Computed values

According to r2SCAN+rVV10, SnCd3Na2As4 (Cm) has a −Re(ε)/Im(ε) at a wavelength of 633 nm of 0.00, a 633 nm reflectivity of 34 %, a T_vis (daylight, 10 nm thick film) of 45 %, a 633 nm reflectivity contrast between light polarizations of 2 points, an imaginary part of the interband dielectric function averaged over 800–2500 nm of 2.7 and a mean absorption cross section per unit volume of a small sphere in water at wavelengths from 700 to 1350 nm of 1.8 μm² per μm³.
According to r2SCAN+rVV10, strontium triarsenide (SrAs3) (C2/m) has a −Re(ε)/Im(ε) at a wavelength of 633 nm of 0.00, a 633 nm reflectivity of 37 %, a T_vis (daylight, 10 nm thick film) of 36 % and a 633 nm reflectivity contrast between light polarizations of 8 points.
According to r2SCAN+rVV10, δ-Sb2Te has a −Re(ε)/Im(ε) at a wavelength of 633 nm of 0.22, a 633 nm reflectivity of 72 %, a T_vis (daylight, 10 nm thick film) of 9 %, a 633 nm reflectivity contrast between light polarizations of 1 points, an imaginary part of the interband dielectric function averaged over 800–2500 nm of 49.4 and a mean absorption cross section per unit volume of a small sphere in water at wavelengths from 700 to 1350 nm of 1.9 μm² per μm³.
At the r2SCAN+rVV10 level, Bi2CdBa (I4/mmm) shows a −Re(ε)/Im(ε) at a wavelength of 633 nm of 0.00.
According to r2SCAN+rVV10, Ta3Si2N6 (P-3m1) has a −Re(ε)/Im(ε) at a wavelength of 633 nm of 0.85 and a 633 nm reflectivity of 63 %.
According to r2SCAN+rVV10, Ca4O3 (R-3m) has a −Re(ε)/Im(ε) at a wavelength of 633 nm of 0.00 and a 633 nm reflectivity of 16 %.
At the r2SCAN level, MgRh6P4 (P-6m2) shows a −Re(ε)/Im(ε) at a wavelength of 633 nm of 0.00, a 633 nm reflectivity of 49 %, a T_vis (daylight, 10 nm thick film) of 26 %, a 633 nm reflectivity contrast between light polarizations of 3 points, an imaginary part of the interband dielectric function averaged over 800–2500 nm of 28.3 and a mean absorption cross section per unit volume of a small sphere in water at wavelengths from 700 to 1350 nm of 5.8 μm² per μm³.
At the r2SCAN level, NiMoP8 (P-31c) shows a −Re(ε)/Im(ε) at a wavelength of 633 nm of 0.00, a 633 nm reflectivity of 52 %, a T_vis (daylight, 10 nm thick film) of 21 %, a 633 nm reflectivity contrast between light polarizations of 1 points, an imaginary part of the interband dielectric function averaged over 800–2500 nm of 28.1 and a mean absorption cross section per unit volume of a small sphere in water at wavelengths from 700 to 1350 nm of 3.3 μm² per μm³.
At the r2SCAN level, BiAs (R3m) shows a −Re(ε)/Im(ε) at a wavelength of 633 nm of 0.19, a 633 nm reflectivity of 75 % and a 633 nm reflectivity contrast between light polarizations of 5 points.
At the r2SCAN+rVV10 level, SrAs2 (P2_1/m) shows a −Re(ε)/Im(ε) at a wavelength of 633 nm of 0.00, a 633 nm reflectivity of 38 %, a T_vis (daylight, 10 nm thick film) of 39 % and a 633 nm reflectivity contrast between light polarizations of 14 points.
At the r2SCAN+rVV10 level, HfZr3OBr4 (R3m) shows a −Re(ε)/Im(ε) at a wavelength of 633 nm of 0.00 and a 633 nm reflectivity of 35 %.
At the r2SCAN level, NaRuO2 (C2/m) shows a −Re(ε)/Im(ε) at a wavelength of 633 nm of 0.00, a 633 nm reflectivity of 19 %, a T_vis (daylight, 10 nm thick film) of 92 %, a 633 nm reflectivity contrast between light polarizations of 16 points, an imaginary part of the interband dielectric function averaged over 800–2500 nm of 8.9 and a mean absorption cross section per unit volume of a small sphere in water at wavelengths from 700 to 1350 nm of 11.2 μm² per μm³.
At the r2SCAN level, niobium diarsenide (NbAs2) (C2/m) shows a −Re(ε)/Im(ε) at a wavelength of 633 nm of 0.00, a 633 nm reflectivity of 49 %, a T_vis (daylight, 10 nm thick film) of 20 %, a 633 nm reflectivity contrast between light polarizations of 3 points, an imaginary part of the interband dielectric function averaged over 800–2500 nm of 15.4 and a mean absorption cross section per unit volume of a small sphere in water at wavelengths from 700 to 1350 nm of 2.7 μm² per μm³.
At the r2SCAN+rVV10 level, In2Ni3Se2 (R-3m) shows a −Re(ε)/Im(ε) at a wavelength of 633 nm of 0.00, a T_vis (daylight, 10 nm thick film) of 33 % and a 633 nm reflectivity contrast between light polarizations of 11 points.
At the r2SCAN level, Sn2CuCoZr2 (P3m1) shows a −Re(ε)/Im(ε) at a wavelength of 633 nm of 0.00, a 633 nm reflectivity of 50 % and a visible light transmittance of a 10 nm thick film of 20 %.
At the r2SCAN level, Sr2Sb (I4/mmm) shows a −Re(ε)/Im(ε) at a wavelength of 633 nm of 0.00, a 633 nm reflectivity of 26 % and a T_vis (daylight, 10 nm thick film) of 57 %.